[r²SCAN] Hf₃Zr₆N (010) (Cmc2₁, #36): specific surface energy = 1.86 J/m^2
[r²SCAN+rVV10] BaSc₂Te₄ (001) (Pnma, #62): specific surface energy = 0.68 J/m^2
[r²SCAN] Fe6Ga (C2/m): net magnetic moment μ = 2.19 μB/atom
[r²SCAN] CaBi2Se4 (P2/m), (10-1) surface: specific surface energy = 0.28 J/m^2
[r²SCAN] Ba₆Pt (Pnma, #62): average volume per atom = 58.8 A^3/atom
[r²SCAN] YSbSe₃ (Pnma, #62): density = 5.55 g/cc, energy relative to competing phases = 69 meV per atom, crystal binding energy relative to isolated atoms = 4.02 eV per atom
[r²SCAN+rVV10] SrBi₅O₉ (P1, #1) (remark: the magnetic order is undecided): largest atomic magnetic moment = 0.33 μB, μ_0M_s = 0.00 T, energy gain of the FM state over the most stable alternative spin configuration = -1 meV per magnetic atom
[r²SCAN] KRuO4 (I41/a): calculated E_g (direct) = 0.39 eV
[r²SCAN+rVV10] ThRu3Si2 (P6/mmm), (21-31) surface: specific surface energy = 2.27 J/m^2
[r²SCAN] half-Heusler YPdSb: bulk elastic modulus = 96 GPa
[HSE06] KClO2 (Cmcm): calculated E_g (direct) = 4.73 eV
[r²SCAN+rVV10] CuSn₂As₃ (Cc, #9): average volume per atom = 25.2 A^3/atom
[r²SCAN+U] AgTaWO6 (Ima2): bulk elastic modulus = 116 GPa
[r²SCAN, against HSE06's band edges] Ca3Si2O7 (P21/c), P on O's site: defect emission peak energy = 2.42 eV, classical energy barrier to non-radiative capture at the defect = 1.47 eV
[r²SCAN+rVV10] Na₃LiGa₄Se₆ (C2/m, #12): calculated E_g = 1.83 eV
[r²SCAN+rVV10] Ac₃AlSe₆ (021) (Cmc2₁, #36): specific surface energy = 0.63 J/m^2